Simulation summary

We ran ωB97M-V//ωB97X-D3(BJ) on gaseous SiI(NMe2) (name: (dimethylamido)iodosilicon) (remark: not checked against measurements) and found that its vertical ionization energy is 8.60 eV, its IE_ad is 8.30 eV, its VEA is 0.06 eV, its adiabatic electron affinity Eea is 0.62 eV and its vertical detachment energy of the anion is 1.37 eV.